First-principles data

1. monoclinic InNiO2 in C2/m: r2SCAN+rVV10 volume 12.0 Å³ per atom